First-principles data

[vdW-DF2] LaAg2O4 (I41/a): calculated energy band gap = 0.00 eV
[PBEsol+DMFT] Hf2Ir2Co2InZn (P-4m2): maximum PM-phase persistent d-shell moment = 0.624 Bohr magnetons, largest instantaneous d-shell magnetic moment = 1.492 Bohr magnetons, quasiparticle mass enhancement = 2.216
[TM] Kr (P6_3/mmc): calculated energy band gap = 7.35 eV; vs lab value: Kr (solid): band gap 11.6 eV (ionization to conduction band bottom)
[rev-vdW-DF2] HfSnS2Se2 (P-3m1): directionally averaged hole effective mass (harmonic mean) = 0.327 mₑ
[HSE06] C3H6WN2O6 (P2_1/m) (remark: doubtful): directionally averaged hole effective mass (harmonic mean) = 4.874 mₑ
[r2SCAN] Sr2FeZnO6 (Fm-3m), at 3 GPa: density of states within about 0.2 eV of the Fermi energy = 0.420 states/eV per atom, spin polarization near the Fermi level = -90.29 %, largest on-site spin moment = 2.482 Bohr magnetons
[r2SCAN] Ru2BiO6 (P-31m), biaxially strained by +3% in the (0001) plane: a-axis length = 5.401 angstrom, c-axis lattice parameter = 4.534 angstrom, mass density = 7.350 g/cm3, mean nearest-neighbour distance = 2.017 angstrom, minimum first-shell coordination distance d_min of O = 1.971 angstrom, maximum distance from O to its first-shell neighbors = 1.971 angstrom
[MACE-MPA-0 (machine-learned potential)] Hf2TiNi4Ge4 (Immm), [010] axis strained uniaxially by +0.8%: strain energy per atom = 0.438 meV atom⁻¹, axial stress under uniaxial loading (tensile positive) = 1.197 GPa
[rSCAN] TiMnFe2Ir2Al2 (P-4m2): net spin moment = 0.90 μB per atom
[r2SCAN] Ti4RuFe3 (I4/mmm), ordered I4/mmm structure with 42% unlike-atom pairs: cell volume per atom = 13.2 Å³ per atom
[LDA] CsVN2 (Fd-3m), +1% uniaxial strain along [110]: calculated energy band gap = 0.53 eV
[PBEsol] CuCoSnSe4 (Imma): Debye temperature from elastic constants = 285.4 K
[HSEsol] Fe2Co2Pd4As3P (Fmm2), [010], [001] shear strain component = +3.6%: density of states within about 0.4 eV of the Fermi energy = 0.381 states/eV per atom, strain energy per atom = 2.197 meV atom⁻¹, shear stress component = 1.502 GPa
[HSE06@PBE] KLaHf2O6 (Amm2): calculated energy band gap = 5.43 eV
[SevenNet-l3i5+D3(BJ) (machine-learned potential)] Cd2HgZnS4 (Pm), biaxially strained by -3% in the (001) plane: strain energy per atom = 10.10 meV atom⁻¹, average in-plane stress (tensile positive) = -2.260 GPa
[CHGNet 0.3.0 (machine-learned potential)] MgHg2ZnTe4 (P-4m2), +1% uniaxial strain along [001], other dimensions held: strain energy per atom = 0.475 meV atom⁻¹, axial stress under uniaxial loading (tensile positive) = 0.418 GPa
[revPBE0] B2AsSb (R3m): cell volume per atom = 15.9 Å³ per atom
[PBEsol] FeCN2 (P-6m2): a-axis length = 3.041 angstrom, c-axis lattice parameter = 9.648 angstrom, mass density = 4.120 g/cm3, mean nearest-neighbour distance = 1.453 angstrom
[r2SCAN] Mo4GaTe4Se4 (F-43m), -0.75% biaxial strain in the (001) plane: net spin moment = 0.08 μB per atom
[LAK] Na2TlSbO4 (I-42m): formation energy from the elements = -1.65 eV atom⁻¹
[MN15-L] NbMoRuCo (F-43m), [111] axis strained uniaxially by +1.2%: density of states within about 0.2 eV of the Fermi energy = 0.968 states/eV per atom, mean magnitude of the group velocity on the Fermi surface = 3.000 10⁵ m/s, spin polarization near the Fermi level = -1.47 %, largest on-site spin moment = 2.229 Bohr magnetons
[rev-vdW-DF2] PdPbCl6 (R-3m): formation energy from the elements = -0.79 eV atom⁻¹
[r2SCAN+D3(BJ)] C5H9NO3S (P1), at 4.5 GPa: lowest optical phonon frequency at Γ (imaginary shown as negative) = 104.6 cm^-1
[rev-vdW-DF2] WSSe (P3m1), biaxially strained by +1.5% in the (0001) plane: cell volume per atom = 19.7 Å³ per atom